{"compound": "BaZr₄Te₈", "space_group": "R-3m", "method": "r2SCAN+rVV10", "C_abs/V of a small sphere in water (400–700 nm) [μm²/μm³]": 14, "C_abs/V of a small sphere in water (700–1350 nm) [μm²/μm³]": 7.4}
{"compound": "VCrMn₂", "space_group": "P4/mmm", "method": "r2SCAN", "C_abs/V of a small sphere in water (400–700 nm) [μm²/μm³]": 12, "C_abs/V of a small sphere in water (700–1350 nm) [μm²/μm³]": 6.7}
{"compound": "NiIr", "space_group": "R-3m", "method": "r2SCAN", "C_abs/V of a small sphere in water (400–700 nm) [μm²/μm³]": 10, "C_abs/V of a small sphere in water (700–1350 nm) [μm²/μm³]": 2.4}
{"compound": "B2 TmZn", "method": "r2SCAN", "C_abs/V of a small sphere in water (400–700 nm) [μm²/μm³]": 16, "C_abs/V of a small sphere in water (700–1350 nm) [μm²/μm³]": 6.9}